Simulation summary

a Si dangling bond (backed by two C and one N) near the interface of nitrided SiO2 on 4H-SiC(11-20), 0.6 Å into the 4H-SiC from interface 1, total charge 0, reaction: Si-H + NH3 → Si-NH2 + H2 by r²SCAN+rVV10 (remark: one path at one site in one model; not checked against measurements) → reactant-state energy measured from the neutral passivated site and a gas-phase NH3 molecule at infinite separation 0.45 eV, product-state energy referenced to the isolated neutral passivated defect and gaseous NH3 -0.27 eV